DFT results

Task: estimate the transition-state theory on ωB97M-V//r2SCAN+rVV10 result for the reaction O-H* + Ru(C6H6)(chd) → O-Ru(chd)(C6H6·H)* (Ru(C6H6)(chd) = (benzene)(1,3-cyclohexadiene)ruthenium) on amorphous SiO2 with 4.1 OH per nm² (1.45 nm² cell, gas at 10 Pa) (remark: r2SCAN+rVV10 missed its lab check on sticking probabilities; a lower path may exist; one patch of a glass that a learned potential made; the slab has a lower form; with estimated vibrations).
Answer: log10 of the surface reaction rate constant relative to the adsorbed state, k in s⁻¹, T = 250 °C -8.6